r²SCAN+rVV10 run on In4Ga2Bi3 in P-1 finished: occupation n_5s per In atom = 1.4, occupied In 5s band centre relative to E_F = -4.53 eV, occupation n_5p per In atom = 1.6, occupation n_4s per Ga atom = 1.5, occupied Ga 4s band centre relative to E_F = -5.31 eV, occupation n_4p per Ga atom = 1.8
r²SCAN run on ScMgPtCu in F-43m finished: 450 nm reflectance = 40 %, 550 nm reflectance = 41 %, 633 nm reflectance = 66 %, 650 nm reflectance = 69 %
r²SCAN+rVV10 run on Sr3Ag4Sb4 in Immm finished: ε_2^inter(0.5 eV) = 5.5, ε_2^inter(0.75 eV) = 3.7, ε_2^inter(1 eV) = 6.3, ε_2^inter(1.25 eV) = 6.8, ε_2^inter(1.5 eV) = 7.7, ε_2^inter(2 eV) = 10
r²SCAN run on LiAg5Cl6 in C2/m finished: mean Bader charge on lithium atoms = 0.92 e, mean Bader charge on silver atoms = 0.62 e, mean Bader charge on chlorine atoms = -0.67 e
r²SCAN run on Fe14ZnGa in Cmmm finished: volume = 11.9 Å3/atom
r²SCAN run on Rh3IrIn4 in P4/mmm finished: E_f = -0.43 eV atom⁻¹
r²SCAN run on Ca5AgAu4 in P4/mmm finished: Re ε_r at 633 nm wavelength = -4.7, imaginary part of the relative permittivity at 633 nm = 6.3
r²SCAN+U run on cobalt sulfate in I-4 finished: separation of the two highest valence bands in the VBM spin channel = 0.19 eV